Simulation summary

Compound & Case & Functional & Total spin squared ⟨S²⟩ at an interatomic distance of 0.25 Å & Total spin squared ⟨S²⟩ at an interatomic distance of 0.3 Å & Total spin squared ⟨S²⟩ at an interatomic distance of 0.35 Å & Total spin squared ⟨S²⟩ at an interatomic distance of 0.4 Å & Total spin squared ⟨S²⟩ at an interatomic distance of 0.45 Å & Total spin squared ⟨S²⟩ at an interatomic distance of 0.5 Å \\
\hline
neon–tantalum neutral-atom pair in isolation & most stable electronic state found within the spin-unrestricted approach & scalar-relativistic r2SCAN & 0.77 & 0.76 & 0.75 & 0.75 & 0.75 & 0.75 \\